Calculated properties

Compound & System & Functional & Remark & Piezoelectric charge constant d33,f of a clamped film, perpendicular to the film plane [pm/V] \\
\hline
Pca2₁ HfO2 with 3.12% Ba on cation sites, compensated by vacancies on 1.56% of O sites & Hf31BaO63 SQS (one configuration), (001) film, in-plane strain +1% biaxial, single domain, long axis labelled 1, polarization axis labelled 3 with its sense taken from the fluorite parent & PBEsol & not checked against measurements & -4.72 \\
wurtzite-type GaN with scandium substituted on 8.33% of the cation sites & (0001) film, +2% epitaxial strain, one Ga44Sc4N48 SQS supercell, single-domain state & r²SCAN+rVV10 & this method missed its lab check & 4.30 \\
polar orthorhombic (Pca21) HfO2 with Ti on 12.5% of the cation sites & (111) film at +2% biaxial strain, one quasi-random Hf28Ti4O64 cell, single domain, axis 1 the long one and 3 along the polarization as counted from fluorite & PBEsol & not checked against measurements & -4.28 \\
Hf0.5Zr0.5O2:Ge (Pca2₁, Ge on 6.25% of cation sites) & Hf15Zr15Ge2O64 SQS (one configuration), (001) film, in-plane strain +1% biaxial, single domain, long axis labelled 1, polarization axis labelled 3 with its sense taken from the fluorite parent & PBEsol & not checked against measurements & -5.54 \\
wurtzite-type AlN with lanthanum substituted on 16.7% of the cation sites & (0001) film, +1% epitaxial strain, one Al40La8N48 SQS supercell, single-domain state & PBEsol & the same calculation in r2SCAN+rVV10 missed its lab check & 5.55 \\
Pca2₁ ZrO2 with 6.25% La on cation sites, compensated by vacancies on 1.56% of O sites & Zr30La2O63 SQS (one configuration), (001) film, in-plane strain -1% biaxial, single domain, long axis labelled 1, polarization axis labelled 3 with its sense taken from the fluorite parent & LDA & not checked against measurements & -4.54 \\
Pca2₁ HfO2 with 6.25% In on cation sites, compensated by vacancies on 1.56% of O sites & Hf30In2O63 SQS (one configuration), (111) film, in-plane strain -2% biaxial, single domain, long axis labelled 1, polarization axis labelled 3 with its sense taken from the fluorite parent & r2SCAN & not checked against measurements & -2.91 \\
(Mg, Si)-codoped w-AlN with Mg on 16.7% and Si on 16.7% of cation sites & (0001) film, -3% epitaxial strain, one Al32Mg8Si8N48 SQS supercell, single-domain state & r²SCAN+rVV10 & this method missed its lab check & 2.17 \\
(Ca, Zr)-codoped w-GaN with Ca on 8.33% and Zr on 8.33% of cation sites & (0001) film, -2% epitaxial strain, one Ga40Ca4Zr4N48 SQS supercell, single-domain state & r2SCAN & the same calculation in r2SCAN+rVV10 missed its lab check & 2.08 \\
Pca2₁ Hf0.5Zr0.5O2 with 6.25% Y on cation sites, compensated by vacancies on 1.56% of O sites & Hf15Zr15Y2O63 SQS (one configuration), (111) film, in-plane strain -2% biaxial, single domain, long axis labelled 1, polarization axis labelled 3 with its sense taken from the fluorite parent & r²SCAN+rVV10 & not checked against measurements & -3.41 \\
zirconium-doped wurtzite AlN (6.25% of the cation sites) with 2.08% compensating cation vacancies & (0001) film, -2% epitaxial strain, one Al44Zr3N48 SQS supercell, single-domain state & LDA & the same calculation in r2SCAN+rVV10 missed its lab check & 6.37 \\
wurtzite AlN with In on 33.3% of the cation sites & (0001) film at 0% biaxial strain, one quasi-random Al32In16N48 cell, single domain & r²SCAN+rVV10 & this method missed its lab check & 3.93 \\
wurtzite-type AlN with scandium substituted on 16.7% of the cation sites & (0001) film, -3% epitaxial strain, one Al40Sc8N48 SQS supercell, single-domain state & LDA & not checked against measurements & 3.69 \\
O-deficient orthorhombic Pca2_1 ZrO2 with uncompensated vacancies on 1.56% of the O sites & epitaxial (111) film, 0% in-plane biaxial strain, Zr32O63 supercell, single domain, 1 = long axis, 3 = direction of P with fluorite as reference & r²SCAN+rVV10 & not checked against measurements & -2.26 \\
Pca2₁ Hf0.5Zr0.5O2 with 3.12% Ca on cation sites, compensated by vacancies on 1.56% of O sites & Zr16Hf15CaO63 SQS (one configuration), (111) film, in-plane strain +3% biaxial, single domain, long axis labelled 1, polarization axis labelled 3 with its sense taken from the fluorite parent & r2SCAN & not checked against measurements & 2.60 \\
polar orthorhombic (Pca21) HfO2 & biaxially strained (+3%) (111) film, monodomain state, direction 1 the long axis and direction 3 the polar axis, with P measured from fluorite & r2SCAN & not checked against measurements & -0.69 \\
wurtzite-type AlN with boron substituted on 16.7% of the cation sites & (0001) film, +1% epitaxial strain, one Al40B8N48 SQS supercell, single-domain state & LDA & the same calculation in r2SCAN+rVV10 missed its lab check & 4.68 \\
hafnium-doped wurtzite AlN (6.25% of the cation sites) with 2.08% compensating cation vacancies & (0001) film, -2% epitaxial strain, one Al44Hf3N48 SQS supercell, single-domain state & PBEsol & the same calculation in r2SCAN+rVV10 missed its lab check & 3.80 \\
polar orthorhombic (Pca21) HfO2 with Ce on 6.25% of the cation sites & (111) film at -3% biaxial strain, one quasi-random Hf30Ce2O64 cell, single domain, axis 1 the long one and 3 along the polarization as counted from fluorite & LDA & not checked against measurements & -3.51 \\
wurtzite-type GaN with boron substituted on 8.33% of the cation sites & (0001) film, +3% epitaxial strain, one Ga44B4N48 SQS supercell, single-domain state & r2SCAN & the same calculation in r2SCAN+rVV10 missed its lab check & 2.86 \\
wurtzite-type ZnO with calcium substituted on 25% of the cation sites & (0001) film, +1% epitaxial strain, one Zn36Ca12O48 SQS supercell, single-domain state & LDA & the same calculation in r2SCAN+rVV10 missed its lab check & 14.29 \\
wurtzite-type Al0.67Sc0.33N with gallium substituted on 8.33% of the cation sites & (0001) film, -3% epitaxial strain, one Al28Sc16Ga4N48 SQS supercell, single-domain state & LDA & the same calculation in r2SCAN+rVV10 missed its lab check & 5.61 \\
Pca2₁ Hf0.5Zr0.5O2 with 6.25% Sc on cation sites, compensated by vacancies on 1.56% of O sites & Hf15Zr15Sc2O63 SQS (one configuration), (001) film, in-plane strain -2% biaxial, single domain, long axis labelled 1, polarization axis labelled 3 with its sense taken from the fluorite parent & r²SCAN+rVV10 & not checked against measurements; functionals disagree widely & -1.66 \\
Pca2₁ HfO2 with 12.5% Gd on cation sites, compensated by vacancies on 3.12% of O sites & Hf28Gd4O62 SQS (one configuration), (001) film, in-plane strain -2% biaxial, single domain, long axis labelled 1, polarization axis labelled 3 with its sense taken from the fluorite parent & r²SCAN+rVV10 & not checked against measurements; functionals disagree widely & -1.18 \\